Computed values

Task: estimate the r²SCAN result for tetragonal Zn8Ni (I4/mmm).
Answer: n(Ni 3d) per atom summed over filled states 9.1, mean energy of the filled nickel 3d states measured from the Fermi level -1.97 eV, n(Zn 3d) per atom summed over filled states 10 and mean energy of the filled zinc 3d states measured from the Fermi level -8.11 eV

Q: What does r²SCAN+U give for Co3O5B ludwigite?
A: The n(Co 3d) per atom summed over filled states is 7.2, the occupied Co 3d band center relative to the valence band maximum is -2.89 eV, the n(B 2p) per atom summed over filled states is 1.0, the occupied B 2p band center relative to the valence band maximum is -6.13 eV, the n(O 2p) per atom summed over filled states is 5.1 and the occupied O 2p band center relative to the valence band maximum is -4.28 eV.

Q: What does r²SCAN give for monoclinic Zr2MgS4 (P2/m)?
A: The n(Zr 4d) per atom summed over filled states is 2.9, the n(S 3p) per atom summed over filled states is 4.8 and the mean energy of the filled sulfur 3p states measured from the Fermi level is -4.41 eV.

Task: estimate the r²SCAN result for tetragonal GaZn2Ni3 (P4/mmm).
Answer: n(Ni 3d) per atom summed over filled states 9.0, mean energy of the filled nickel 3d states measured from the Fermi level -2.00 eV, n(Zn 3d) per atom summed over filled states 10, mean energy of the filled zinc 3d states measured from the Fermi level -7.51 eV, n(Ga 4s) per atom summed over filled states 1.1 and mean energy of the filled gallium 4s states measured from the Fermi level -7.90 eV

Q: What does r²SCAN+U+rVV10 give for monoclinic MnSr2BaCl8 (P2/m)?
A: The n(Ba 5p) per atom summed over filled states is 6.0, the occupied Ba 5p band center relative to the valence band maximum is -11.10 eV, the n(Mn 3d) per atom summed over filled states is 5.2, the occupied Mn 3d band center relative to the valence band maximum is -2.51 eV, the n(Cl 3p) per atom summed over filled states is 5.8 and the occupied Cl 3p band center relative to the valence band maximum is -1.78 eV.

Q: What does r²SCAN give for orthorhombic Fe10Tm9Ge10 (Immm)?
A: The n(Tm 5d) per atom summed over filled states is 2.2, the mean energy of the filled thulium 5d states measured from the Fermi level is -2.53 eV, the n(Fe 3d) per atom summed over filled states is 6.7, the mean energy of the filled iron 3d states measured from the Fermi level is -2.69 eV, the n(Ge 4s) per atom summed over filled states is 1.3 and the mean energy of the filled germanium 4s states measured from the Fermi level is -9.07 eV.

Task: estimate the r²SCAN+rVV10 result for monoclinic C5H6ClN3 (P21/c).
Answer: n(C 2p) per atom summed over filled states 2.7, occupied C 2p band center relative to the valence band maximum -5.44 eV, n(H 1s) per atom summed over filled states 0.6, occupied H 1s band center relative to the valence band maximum -6.56 eV, n(N 2p) per atom summed over filled states 3.7 and occupied N 2p band center relative to the valence band maximum -4.62 eV

Q: What does r²SCAN give for ScW5Mo6 (Immm)?
A: The n(Sc 3d) per atom summed over filled states is 2.0, the mean energy of the filled scandium 3d states measured from the Fermi level is -1.76 eV, the n(W 5d) per atom summed over filled states is 4.8, the mean energy of the filled tungsten 5d states measured from the Fermi level is -2.75 eV, the n(Mo 4d) per atom summed over filled states is 5.3 and the mean energy of the filled molybdenum 4d states measured from the Fermi level is -2.55 eV.

Q: What does r²SCAN give for trigonal SnBaGe (P3m1)?
A: The n(Ge 4s) per atom summed over filled states is 1.6, the occupied Ge 4s band center relative to the valence band maximum is -8.70 eV, the n(Ge 4p) per atom summed over filled states is 3.2 and the occupied Ge 4p band center relative to the valence band maximum is -2.94 eV.

Q: What does r²SCAN give for HfIrGa2 (Cmcm)?
A: The n(Ga 4p) per atom summed over filled states is 2.3 and the mean energy of the filled gallium 4p states measured from the Fermi level is -3.76 eV.

Task: estimate the r²SCAN result for orthorhombic ScCuGeSe3 (Cmcm).
Answer: n(Se 4p) per atom summed over filled states 4.6 and occupied Se 4p band center relative to the valence band maximum -3.23 eV

Task: estimate the r²SCAN result for monoclinic CuLa2Ge (P21/m).
Answer: n(Ge 4s) per atom summed over filled states 1.4, mean energy of the filled germanium 4s states measured from the Fermi level -8.28 eV, n(Ge 4p) per atom summed over filled states 3.1 and mean energy of the filled germanium 4p states measured from the Fermi level -1.97 eV

Q: What does r²SCAN give for rhombohedral Ti3InMg2S8 (R-3m)?
A: The n(In 5s) per atom summed over filled states is 1.0, the mean energy of the filled indium 5s states measured from the Fermi level is -7.29 eV, the n(In 5p) per atom summed over filled states is 1.6, the n(Ti 3d) per atom summed over filled states is 2.6, the mean energy of the filled titanium 3d states measured from the Fermi level is -2.72 eV and the n(S 3p) per atom summed over filled states is 4.9.

Q: What does r²SCAN give for MgNi2Ge (Cmcm)?
A: The n(Ni 3d) per atom summed over filled states is 9.0, the mean energy of the filled nickel 3d states measured from the Fermi level is -1.98 eV, the n(Ge 4s) per atom summed over filled states is 1.6, the mean energy of the filled germanium 4s states measured from the Fermi level is -9.48 eV, the n(Ge 4p) per atom summed over filled states is 3.3 and the mean energy of the filled germanium 4p states measured from the Fermi level is -4.23 eV.

Task: estimate the r²SCAN+rVV10 result for monoclinic AuSrSbTe3 (P21/m).
Answer: n(Au 5d) per atom summed over filled states 9.8, occupied Au 5d band center relative to the valence band maximum -4.18 eV, n(Sb 5s) per atom summed over filled states 2.0, occupied Sb 5s band center relative to the valence band maximum -9.03 eV, n(Sb 5p) per atom summed over filled states 2.6 and n(Te 5s) per atom summed over filled states 1.9

Q: What does r²SCAN+rVV10 give for monoclinic CeLaNa2Se4 (P2/m)?
A: The n(Se 4p) per atom summed over filled states is 4.8 and the occupied Se 4p band center relative to the valence band maximum is -2.68 eV.

Q: What does r²SCAN give for hexagonal Ga2CoZr6 (P-62m)?
A: The n(Ga 4p) per atom summed over filled states is 2.4 and the mean energy of the filled gallium 4p states measured from the Fermi level is -2.01 eV.

Task: estimate the r²SCAN result for tetragonal PuCe4S10 (I4/m).
Answer: n(S 3p) per atom summed over filled states 4.4 and occupied S 3p band center relative to the valence band maximum -2.00 eV

Q: What does r²SCAN give for orthorhombic GaLi3As2 (Ibam)?
A: The n(Ga 4s) per atom summed over filled states is 1.0, the occupied Ga 4s band center relative to the valence band maximum is -7.02 eV, the n(Ga 4p) per atom summed over filled states is 2.0, the n(As 4s) per atom summed over filled states is 1.6, the occupied As 4s band center relative to the valence band maximum is -10.13 eV and the n(As 4p) per atom summed over filled states is 4.3.

Task: estimate the r²SCAN result for rhombohedral NaSn2P3O12 (R-3).
Answer: n(Sn 5s) per atom summed over filled states 0.6, occupied Sn 5s band center relative to the valence band maximum -8.21 eV, n(Sn 5p) per atom summed over filled states 0.9, occupied Sn 5p band center relative to the valence band maximum -5.59 eV, n(P 3p) per atom summed over filled states 1.0 and occupied P 3p band center relative to the valence band maximum -4.89 eV

Task: estimate the r²SCAN result for tetragonal GaTiSc2C (P4/mmm).
Answer: n(Ga 4p) per atom summed over filled states 2.8, mean energy of the filled gallium 4p states measured from the Fermi level -1.88 eV, n(C 2p) per atom summed over filled states 3.5 and mean energy of the filled carbon 2p states measured from the Fermi level -3.08 eV

Q: What does r²SCAN+rVV10 give for monoclinic HfInNiTe3 (P21/m)?
A: The n(Ni 3d) per atom summed over filled states is 8.9, the mean energy of the filled nickel 3d states measured from the Fermi level is -1.59 eV, the n(In 5s) per atom summed over filled states is 1.8, the mean energy of the filled indium 5s states measured from the Fermi level is -3.94 eV, the n(In 5p) per atom summed over filled states is 1.2 and the n(Hf 5d) per atom summed over filled states is 3.0.

Task: estimate the r²SCAN+rVV10 result for Rb3TeBr (Pnma).
Answer: n(Br 4p) per atom summed over filled states 5.8 and occupied Br 4p band center relative to the valence band maximum -2.94 eV

Q: What does r²SCAN+rVV10 give for C11H14O5 (P21)?
A: The n(C 2p) per atom summed over filled states is 2.7, the occupied C 2p band center relative to the valence band maximum is -5.18 eV, the n(H 1s) per atom summed over filled states is 0.6, the occupied H 1s band center relative to the valence band maximum is -5.64 eV, the n(O 2p) per atom summed over filled states is 4.5 and the occupied O 2p band center relative to the valence band maximum is -4.34 eV.

Task: estimate the r²SCAN result for La3O3Se (R-3).
Answer: n(Se 4p) per atom summed over filled states 4.6 and occupied Se 4p band center relative to the valence band maximum -3.67 eV

Q: What does r²SCAN give for La2InGaO6 (P21/c)?
A: The n(In 5p) per atom summed over filled states is 0.7, the occupied In 5p band center relative to the valence band maximum is -2.74 eV, the n(Ga 4s) per atom summed over filled states is 0.5, the occupied Ga 4s band center relative to the valence band maximum is -5.36 eV, the n(Ga 4p) per atom summed over filled states is 0.7 and the occupied Ga 4p band center relative to the valence band maximum is -3.08 eV.

Task: estimate the r²SCAN result for orthorhombic Al6RhCo5 (Cmmm).
Answer: n(Co 3d) per atom summed over filled states 8.1, mean energy of the filled cobalt 3d states measured from the Fermi level -2.07 eV, n(Rh 4d) per atom summed over filled states 8.5, mean energy of the filled rhodium 4d states measured from the Fermi level -3.62 eV, n(Al 3p) per atom summed over filled states 2.3 and mean energy of the filled aluminum 3p states measured from the Fermi level -4.48 eV

Task: estimate the r²SCAN+rVV10 result for monoclinic Tl2GeSe2S (C2/m).
Answer: n(Tl 6s) per atom summed over filled states 1.9, occupied Tl 6s band center relative to the valence band maximum -4.35 eV, n(Tl 6p) per atom summed over filled states 0.9, n(Ge 4s) per atom summed over filled states 1.2, occupied Ge 4s band center relative to the valence band maximum -9.80 eV and n(Ge 4p) per atom summed over filled states 2.2

Q: What does r²SCAN give for cubic InRhCoHf (F-43m)?
A: The n(Hf 5d) per atom summed over filled states is 3.0, the mean energy of the filled hafnium 5d states measured from the Fermi level is -2.74 eV, the n(Co 3d) per atom summed over filled states is 7.8, the mean energy of the filled cobalt 3d states measured from the Fermi level is -2.17 eV, the n(Rh 4d) per atom summed over filled states is 8.3 and the mean energy of the filled rhodium 4d states measured from the Fermi level is -2.88 eV.

Q: What does r²SCAN give for orthorhombic GaIn5La6 (Cmmm)?
A: The n(La 5d) per atom summed over filled states is 2.2, the mean energy of the filled lanthanum 5d states measured from the Fermi level is -1.77 eV, the n(La 4f) per atom summed over filled states is 0.1, the mean energy of the filled lanthanum 4f states measured from the Fermi level is -0.99 eV, the n(In 5s) per atom summed over filled states is 1.2 and the mean energy of the filled indium 5s states measured from the Fermi level is -5.36 eV.

Q: What does r²SCAN+rVV10 give for monoclinic AgN2O6 (P21/c)?
A: The n(Ag 4d) per atom summed over filled states is 9.5, the occupied Ag 4d band center relative to the valence band maximum is -3.10 eV, the n(N 2p) per atom summed over filled states is 1.8, the occupied N 2p band center relative to the valence band maximum is -8.53 eV, the n(O 2p) per atom summed over filled states is 4.4 and the occupied O 2p band center relative to the valence band maximum is -4.10 eV.

Q: What does r²SCAN give for La4Ti3O12 (R-3)?
A: The n(La 5d) per atom summed over filled states is 1.1, the occupied La 5d band center relative to the valence band maximum is -2.47 eV, the n(La 4f) per atom summed over filled states is 0.2, the occupied La 4f band center relative to the valence band maximum is -1.53 eV, the n(Ti 3d) per atom summed over filled states is 1.9 and the occupied Ti 3d band center relative to the valence band maximum is -2.85 eV.